DFT results

With r2SCAN, we obtain for BaAgAu2Ga (space group I-4m2) a main component Vzz of the EFG tensor at Au of -15.9 ×10²¹ V/m², a ηQ(Au) of 0.50, an absolute value of eQV_zz/h at the gold nucleus of 210 MHz and a highest ν_NQR(Au) of 109 MHz.